| Formula | Space group | Method | net spin moment [μB/atom] |
|---|---|---|---|
| Hg3W8Se16 | P-3m1 | r²SCAN+rVV10 | 0.0 |